Computed values

MoCrC2 (P-3m1), on the lattice of MoVC2 / GGA-PBEsol / mean nearest-neighbour distance 2.118 Å / mean bond length between the Cr site and its 6 nearest neighbours 2.089 Å
PbZnSSe (P3m1, #156), lattice parameters set to CdZnSSe values / GGA-PBE / mean nearest-neighbour distance 2.399 Å / mean bond length between the Pb site and its 4 nearest neighbours 2.717 Å
PtCoGeSi (Pmc2_1, #26), -4.5% [100] uniaxial strain, lateral dimensions fixed / GGA-PBE / mean nearest-neighbour distance 2.311 Å / shortest Ge nearest-neighbour distance 2.331 Å / longest Ge bond length in the first coordination shell 2.769 Å
MoCu (R-3m, #166), lattice parameters set to NbCu values / r2SCAN meta-GGA / mean nearest-neighbour distance 2.737 Å / mean bond length between the Mo site and its 12 nearest neighbours 2.781 Å